the reaction SiC* → C* + Si* on Al/Rh-terminated RhAl(110) / optB88-vdW//rev-vdW-DF2 (remark: not checked against measurements) / reaction energy (each species adsorbed separately) 0.36 eV
reaction Ti(Cp)* → Ti* + (Cp)* on Al-terminated γ-TiAl(110) / RPBE//rev-vdW-DF2 (remark: this method puts whole depositions too far uphill) / reaction energy (each species adsorbed separately) 2.16 eV
reaction Co(tmeda)Cl2* + H* → Co(tmeda)Cl* + HCl* on Co/Si-terminated CoSi(100), tmeda: tetramethylethylenediamine / r²SCAN+rVV10//rev-vdW-DF2 (remark: this method puts whole depositions too far uphill; the energy of spin polarization is rev-vdW-DF2's; the slab's lower magnetic state isn't used) / reaction energy (each species adsorbed separately) 1.24 eV
a-SiOC (9 at.% C, H-free, Si42C10O64 supercell), reaction Si-O + H2O → Si-OH + H-O of one molecule with one Si-O bond, 3-bond average, typical sites / PBE0-D3(BJ) on r²SCAN+rVV10 geometries (remark: the same calculation in r2SCAN+rVV10 missed its lab check on reaction energies; the glass is a bond-switching model; at some sites the attacked bond doesn't fully break) / reaction energy (from the free gas and the empty glass, negative if favourable) 0.47 eV
unpassivated Ru(0001) surface, reaction Ni(CO)4 → Ni(CO)3* + CO* (dissociative adsorption), surface supercell of 1.01 nm² / RPBE//r²SCAN+rVV10 (remark: not checked against measurements) / reaction energy (from the separated reactants to the product, at the best site found) -2.68 eV
decomposition of surface-bound Al(CH3)3Cl to surface-bound Al(CH3)3 and chlorine adatom on Rh(111) / rev-vdW-DF2 (remark: this method puts whole depositions too far uphill; a pose with a barely broken bond is lower) / reaction energy (each species adsorbed separately) -1.33 eV
the reaction CH3NCH2* → CH3NCH* + H* on Si-terminated NbSi2(10-12) / optB88-vdW//rev-vdW-DF2 (remark: not checked against measurements) / reaction energy (each species adsorbed separately) -0.06 eV
SiHCl3* → SiCl3* + H* on Si-terminated C54-TiSi2(111) (8.8 preadsorbed Si/nm²), A = 1.36 nm² / optB88-vdW//rev-vdW-DF2 (remark: not checked against measurements) / reaction energy (each species adsorbed separately) -0.53 eV
amorphous SiO2 with 4.1×10¹⁴ OH/cm², reaction O-H* + Zr(NMe2)4 → O-Zr(NMe2)3* + HNMe2 (with further changes of bonds; Zr(NMe2)4 = tetrakis(dimethylamido)zirconium), supercell area of 1.45 nm² / optB88-vdW//r²SCAN+rVV10 (remark: not checked against measurements; one patch of a glass that a learned potential made; other bonds change too; the slab has a lower form) / reaction energy (from the separated reactants to the adsorbed products) -3.52 eV / reaction energy (from the separated reactants to the separated products) -2.21 eV / desorption energy of the gaseous product 1.31 eV
clean (110) facet of W, reaction Hf(NMe2)4 → C8H23HfN4* + H* (by C-H scission; Hf(NMe2)4 = tetrakis(dimethylamido)hafnium) at a full inhibitor layer of butyl(dimethylamino)dimethylsilane (bound by SiMe2(nBu)(NMe2) → SiC8H20N* + ½ H2; 2.0 per nm²), less one molecule per cell,, supercell area of 1.48 nm² / optB88-vdW//r²SCAN+rVV10 (remark: not checked against measurements; other bonds change too) / reaction energy (from the separated reactants to the adsorbed products) -1.42 eV
fluorinated α-Al2O3(0001), with 15.3 F per nm², ligand transfer F* + Hacac → acac* + HF, which hands acac to a top Al atom (originally bonded to 3 O and 3 F), 1.37 nm² cell / rev-vdW-DF2//r²SCAN+rVV10 (remark: not checked against measurements; a surface atom is also pulled from its site) / reaction energy (from the separated reactants to the adsorbed products, before desorption) 1.50 eV
β-phase Si3N4(0001) with surface group densities of 6.0 nm⁻² (NH2) and 6.0 nm⁻² (NH), reaction N-MoCl4* + NH3 → N-MoCl3(NH2)* + HCl (co-reactant's ligand exchange; following N-H* + MoCl5 → N-MoCl4* + HCl; the grafted Mo is bonded to one N of the surface; one surface proton has also moved), surface supercell of 1.50 nm² / HSE06-D3(BJ)//r²SCAN+rVV10 (remark: not checked against measurements; other bonds change too) / reaction energy (from the separated reactants to the separated products) 0.71 eV / reaction energy (from the separated reactants to the adsorbed products, before desorption) -0.03 eV / desorption energy of the gaseous product 0.75 eV
Mo(NH3)F* rearrangement to Mo(NH2)(HF)* over Mo/N-terminated β-Mo2N(001) / rev-vdW-DF2 (remark: this method puts whole depositions too far uphill) / reaction energy (each species adsorbed separately) 0.98 eV
*AlH(CH3)2 + *TiI4 → *AlH(CH3)2I + *TiI3 on Al-terminated Al3Ti(110) / RPBE//rev-vdW-DF2 (remark: this method puts whole depositions too far uphill; a bond is so stretched that an adsorbate may be little more than its pieces) / reaction energy (each species adsorbed separately) -0.05 eV
reaction MoCpN* → MoN* + (Cp)* on Mo(110) / optB88-vdW//rev-vdW-DF2 (remark: this method puts whole depositions too far uphill) / reaction energy (each species adsorbed separately) 0.32 eV
cleavage of chlorine from surface-bound SiCl2OCH3, with SiClOCH3 and Cl both staying adsorbed, on TaSi2(10-12) terminated by silicon / rev-vdW-DF2 (remark: not checked against measurements) / reaction energy (each species adsorbed separately) 0.03 eV